DFT results

According to r2SCAN, an O atom (neighbours Zn at 1.89 Å (which has 4 O), In at 2.07 Å (5 O), In at 2.23 Å (5 O)) in amorphous InGaZnO$_4$ with a low mass density of 4.75 g cm⁻³ (defect-free, quenched sample 6) (remark: not checked against measurements; a learned potential made the glass) has an initial-state O 1s binding-energy shift (relative to its element's mean in the defect-free film) of -0.58 eV.